[PBEsol] TiIrCo₄ (space group F-43m): a = 6.558 angstrom
[HSE06] Nb₂TiVO₈ (space group Imm2): calculated energy gap = 0.00 eV
[HLE16] RbFeO6I (space group P312): largest on-site spin moment = 3.489 Bohr magnetons
[vdW-DF3-opt2] ZnGeTe (space group P3m1): electronic DOS in a window of about ±0.4 eV centered on the Fermi energy = 0.377 states/eV per atom
[PBEsol] Mg₂Cu₃Ga (space group P6₃/mmc), tin dopant on a gallium site, sublattice concentration 1/6: electronic DOS in a window of about ±0.4 eV centered on the Fermi energy = 0.261 states/eV per atom
[r2SCAN] SrPt₂GaAl(100) surface (space group I-4m2), 8.4 Å thick film: surface energy γ = 1.12 J m-2
[mBEEF] MgAl₂Se₄, germanium dopant on an aluminum site in a sheet, sublattice concentration 1/8 (remark: doubtful): vacuum work function = 4.74 eV
[r2SCAN] La₃Cu₂Zn₇ (space group C2/m), palladium dopant on a copper site, sublattice concentration 1/6 (remark: doubtful: it includes the strain energy of another functional's geometry): substitution energy E_sub = -1.01 eV
[HSE06] Ca₃As₂P (space group P-62m), neutral phosphorus monovacancy, simulation box of 36 atoms (remark: doubtful: a missing or small moment may come from starting with too little spin, or none): calculated maximum gap around the Fermi energy = 0.397 eV, calculated energy separation between the highest filled and lowest empty states = 0.000 eV
[PBEsol] La₃Pt₂Ge₄ (space group C2/m), lutetium dopant on a lanthanum site (site 2 of 2), with 11.1% lutetium: electronic DOS in a window of about ±0.4 eV centered on the Fermi energy = 0.528 states/eV per atom
[r2SCAN] tetragonal scheelite BiVO₄ (space group I4₁/a), titanium dopant on a vanadium site, sublattice concentration 1/4: a = 5.137 angstrom, lattice parameter c = 11.48 angstrom, ⟨d⟩ from the doped site to its 4 NNs = 1.840 angstrom, relative variation of the volume per atom = -0.619 %
[r²SCAN+D3(BJ)-ATM] Na₄HF₃ (space group Pm-3m), calcium dopant on a sodium site (next to 4 F and 2 H), sublattice concentration 1/16: substitution energy E_sub = 1.70 eV
[r²SCAN+SOC] Ag8Ge (space group I4/mmm), (100) surface, 17.2 Å film: vacuum work function = 4.07 eV
[HISS] Ta2BSe2 (space group R-3m), sheet, 1 layer (remark: doubtful): vacuum work function = 5.47 eV
[HISS] GaAl₄P₂As₃(100) surface (space group I-4m2), 7.9 Å thick film: VBM depth below vacuum = 6.22 eV
[WC] Fe4PdNi7 (space group P-1), (001) surface, 18.4 Å film (remark: doubtful: it includes the strain energy of another functional's geometry): surface energy γ = 2.76 J m-2
[r2SCAN] Tl₂MnSnTe₄(100) surface (space group I-42m), 12.6 Å thick film (remark: not the ground state): VBM depth below vacuum = 5.42 eV
[LDA] PtPd₃Te₈ (space group C2/m): electronic DOS in a window of about ±0.4 eV centered on the Fermi energy = 0.470 states/eV per atom
[BLYP] Ti2Nb3CN4 (space group P-6m2): electronic DOS in a window of about ±0.4 eV centered on the Fermi energy = 0.485 states/eV per atom
[HSE06] zinc-blende CdS (space group F-43m), gadolinium dopant on a cadmium site, sublattice concentration 1/16 (remark: doubtful: it includes the strain energy of another functional's geometry): substitution energy E_sub = -1.39 eV
[r2SCAN] NiCu₂In (space group P4/mmm), cadmium dopant on an indium site, sublattice concentration 1/8: a = 3.706 angstrom, lattice parameter c = 3.878 angstrom, ⟨d⟩ from the doped site to its 12 NNs = 2.661 angstrom, relative variation of the volume per atom = -0.238 %
[PBEsol] K₂PdO₂ (space group Cmc2₁), neutral oxygen monovacancy (7-fold site), 30-atom supercell, elemental reference states: defect formation enthalpy ΔHf = 3.21 eV
[PBEsol] InGa₄AsSb₄ (space group Cm), neutral gallium monovacancy (site 1 of 4), 30-atom supercell, elemental reference states (remark: doubtful): defect formation enthalpy ΔHf = 1.80 eV
[SevenNet-0 (machine-learned potential)] Ca₂Mg₃Au₂Ga (space group Cm): E_form = -0.54 eV atom⁻¹
[HSE06] Nb₃Si₂(100) surface (space group P4/mbm), 13.4 Å thick film (remark: doubtful: it includes the strain energy of another functional's geometry): surface energy γ = 2.70 J m-2
[LDA] hexagonal Ga2S3 (space group P61), Mn substituting for Ga (site 1 of 2), 1 in 12 (remark: doubtful: it includes the strain energy of another functional's geometry): substitution energy E_sub = 1.88 eV
[r2SCAN] AgZnTe2 (space group I-42d), (110) surface, 6.6 Å film: surface energy γ = 0.36 J m-2
[LDA] IrCoCuAl, (110) film, about 8 Å thick: net magnetic moment μ = 0.33 Bohr magnetons per atom
[r²SCAN+D3(BJ)-ATM] In2S3 (space group Pbam), Br substituting for S (site 2 of 3), 1 in 24 (remark: doubtful: it includes the strain energy of another functional's geometry): substitution energy E_sub = 0.72 eV
[r2SCAN] BaPtN (space group P42/mmc), neutral O interstitial, 24-atom cell: maximum host-atom displacement = 0.205 angstrom
[r2SCAN] ZrS (space group P4/nmm), rhenium dopant on a zirconium site, sublattice concentration 1/16: electronic DOS in a window of about ±0.4 eV centered on the Fermi energy = 0.460 states/eV per atom
[r2SCAN] Lu₂Te₃(11-20) surface (space group R-3), 14.6 Å thick film: surface energy γ = 0.58 J m-2